Calculated properties

[r²SCAN] ThSi2-type YSi₂ [I4₁/amd]: density of states within about 0.2 eV of the Fermi level = 0.404 states/eV per atom
[r²SCAN] ZrInSeS [R3m]: density of states within about 0.2 eV of the Fermi level = 0.474 states/eV per atom, mean Fermi velocity = 4.599 10⁵ m/s
[HSE] Be2Zr [P6/mmm], (11-20) surface, 9.5 Å film: density of states within about 0.2 eV of the Fermi level = 0.746 states/eV per atom
[HSE] Au₅Cu [Cmmm]: density of states within about 0.2 eV of the Fermi level = 0.214 states/eV per atom
[GGA-PBEsol] Y₂NiSi₂(001) slab [C2/m], 8.8 Å film: density of states within about 0.2 eV of the Fermi level = 0.541 states/eV per atom
[HSE] Cu3Au-type Mn₃Sb(111) slab, 6.5 Å film: density of states within about 0.2 eV of the Fermi level = 0.390 states/eV per atom, spin polarisation near the Fermi level = -33.90 %, largest spin moment on one atom = 4.141 μB
[LDA] Sc₃CoZn₂(110) slab [P4/mmm], 9.0 Å film: density of states within about 0.2 eV of the Fermi level = 0.816 states/eV per atom, largest spin moment on one atom = 0.000 μB
[optB86b-vdW] hcp Ca [P63/mmc], (0001) surface, 19.2 Å film: density of states within about 0.2 eV of the Fermi level = 1.426 states/eV per atom
[HSE12s] Nb₂WSi₂(100) slab [P4/mbm], 13.1 Å film: density of states within about 0.2 eV of the Fermi level = 0.365 states/eV per atom
[HSE] FeCo₅, film, in (010) orientation,, about 10 Å thick, with Pt for the outermost Co: density of states within about 0.2 eV of the Fermi level = 0.325 states/eV per atom, spin polarisation near the Fermi level = -24.42 %, largest spin moment on one atom = 3.378 μB
[HSE12s] Ti₃RuZn₂, film, in (101) orientation,, about 9 Å thick ({310} on the underlying cubic axes), with Hf for the outermost Ti: density of states within about 0.2 eV of the Fermi level = 0.381 states/eV per atom, spin polarisation near the Fermi level = -51.09 %, largest spin moment on one atom = 1.290 μB
[HSE] YAgAl(101̄0) slab [P6̄2m], 12.4 Å film: density of states within about 0.2 eV of the Fermi level = 0.556 states/eV per atom
[GGA-PBEsol] HfTi₃C₂As₂(112̄0) slab [P3m1], 4.8 Å film: density of states within about 0.2 eV of the Fermi level = 0.510 states/eV per atom
[optB86b-vdW+SOC] Fe [Fm3̄m] (remark: doubtful): density of states within about 0.2 eV of the Fermi level = 1.632 states/eV per atom, largest spin moment on one atom = 0.024 μB [measured: Fe (γ, Fm-3m): ordered moment 0.7 μB (for Fe, neutron diffraction)]
[GGA-PBEsol] In₃AsSb₂(100) slab [C2/m], 9.1 Å film: density of states within about 0.2 eV of the Fermi level = 0.418 states/eV per atom
[LDA] Hf₂MnIn(110) slab [P4/mmm], 4.4 Å film: density of states within about 0.2 eV of the Fermi level = 0.995 states/eV per atom
[GGA-PBEsol] WTiSiGe₃(100) slab [C2], 8.4 Å film: density of states within about 0.2 eV of the Fermi level = 0.520 states/eV per atom
[r²SCAN] Ti₂AlO₅(001) slab [Cmcm], 9.7 Å film: density of states within about 0.2 eV of the Fermi level = 0.471 states/eV per atom
[GGA-PBEsol] HfZrNb2Sn2 [I4mm]: density of states within about 0.2 eV of the Fermi level = 0.545 states/eV per atom, shear modulus (Hill average) = 42.56 GPa, Young's modulus (Hill average) = 115.7 GPa, elastic constant C11 = 158.3 GPa, elastic constant C12 = 140.4 GPa, elastic constant C13 = 98.58 GPa
[r2SCAN+rVV10] Ti₂Ru₃Ni₂Al₃ [P4mm]: density of states within about 0.2 eV of the Fermi level = 0.307 states/eV per atom
[rev-vdW-DF2] HfPdAgAl(110) slab [F4̄3m], 6.8 Å film (remark: doubtful): density of states within about 0.2 eV of the Fermi level = 0.772 states/eV per atom
[r2SCAN+SOC] Nb₃VN₄ [P3m1]: density of states within about 0.2 eV of the Fermi level = 0.374 states/eV per atom
[HSE06+D3(BJ)] CuZnBi [Cmcm]: density of states within about 0.2 eV of the Fermi level = 0.247 states/eV per atom
[GGA-PBEsol] ZrTiNb2N4 [P3m1], (11-20) surface, 7.5 Å film: density of states within about 0.2 eV of the Fermi level = 0.701 states/eV per atom